Formula; System; Functional; Remark; Result
CO adlayer on Si-terminated Mo5Si3(110); lateral cell area: 1.01 nm²; RPBE//rev-vdW-DF2; not checked against measurements; average binding energy per adsorbate at 11.9 per nm², with negative meaning bound -0.33 eV
C6H6/Mo(111); lateral cell area: 1.55 nm²; r2SCAN+rVV10//rev-vdW-DF2; not checked against measurements; "average binding energy per adsorbate at 0.6 per nm², with negative meaning bound -2.24 eV; average binding energy per adsorbate at 1.3 per nm², with negative meaning bound -2.30 eV; average binding energy per adsorbate at 1.9 per nm², with negative meaning bound -2.36 eV; average binding energy per adsorbate at 2.6 per nm², with negative meaning bound -1.89 eV"